Calculated properties

| Compound | Space group | System | Functional | Work function [eV] |
|---|---|---|---|---|
| Pd2B | Pnnm | (010) surface, 10.2 Å film | optB88-vdW | 4.63 |